LAK + Landauer transport predicts that Co-for-Ni substitution at the (011) twin boundary of MnP-structure NiSi (number of solute atoms per unit GB area = 1.51 nm⁻²) (remark: the same calculation in r2SCAN missed its lab check on pure metals' clean boundaries; the solute hardly binds there; the solute's site lies off the boundary plane; may not be converged) has a RA_doped − RA_clean of 0.45 fΩ m², a specific resistance of 2.34 fΩ m², a mean electron reflection probability of 56.7 % and a G/A (Landauer) of 0.2424 ×10¹⁵ S/m². r2SCAN meta-GGA predicts that Zr at the Hf position complexed with W at the Hf position (ZrHf–WHf) in m-hafnium oxide (charge +2, atom: Zr with 7 O at 2.04 to 2.28 Å, part of the defect) has a Zr Bader charge q (ground state) of 2.67 e.